Crystal & System & Theory & Remark & log10(k/s⁻¹) from the adsorbed state at 250 °C \\
\hline
methylated a-SiO2 representing SiOCH, with surface densities of 2.8 nm⁻² for Si-CH3 and 1.4 nm⁻² for OH & reaction HexSH → C6H13S* + H* (by S-H scission, opening one of the surface's Si-O bonds; HexSH = hexanethiol), 1.45 nm² cell, gas at 10 Pa & transition-state theory on optB88-vdW//r2SCAN+rVV10 & r2SCAN+rVV10 missed its lab check on sticking probabilities; one patch of a glass that a learned potential made; the slab may have a lower form; with estimated vibrations & -6.2 \\
non-crystalline Si3N4 with 4.3 surface NH2 and 4.3 surface NH per square nanometer & reaction MeSO3H → O3SMe* + H* (by O-H scission, opening one of the surface's Si-N bonds; MeSO3H = methanesulfonic acid), 1.16 nm² cell, gas at 10 Pa & transition-state theory on rev-vdW-DF2//r2SCAN+rVV10 & this method missed its lab check on sticking probabilities; a higher saddle may lie on the way; its edge-sharing tetrahedra may be unusually reactive; one patch of a glass that a learned potential made; the slab has a lower form; with estimated vibrations & 12.5 \\
amorphous HfO2 with 6.7 OH per nm² & reaction O-[C3H9Si]* + Hf(NMe2)4 → O-Hf(NMe2)3* + [C3H9Si]NMe2 (Hf(NMe2)4 = tetrakis(dimethylamido)hafnium) at a full inhibitor layer of (dimethylamino)trimethylsilane (bound by SiMe3(NMe2) + H* → SiC3H9* + C2H7N; 2.5 per nm²), 1.19 nm² cell, gas at 10 Pa & transition-state theory on HSE06-D3(BJ)//r2SCAN+rVV10 & not checked against measurements; an unconfirmed saddle; one patch of a glass that a learned potential made; other bonds change too; with estimated vibrations & -9.4 \\
W (110), bare & reaction AlMe2(OiPr) → AlMe(OiPr)* + Me* (AlMe2(OiPr) = isopropoxodimethylaluminium) at a full inhibitor layer of bis(dimethylamino)dimethylsilane (bound by SiMe2(NMe2)2 → SiC4H12N* + C2H6N*; 1.3 per nm²), 1.48 nm² cell, gas at 10 Pa & transition-state theory on optB88-vdW//r2SCAN+rVV10 & not checked against measurements; from a constrained structure, not a true saddle; the inhibitors move aside, over an unknown barrier; the top may be a constrained point on the way into the layer; with estimated vibrations & -6.1 \\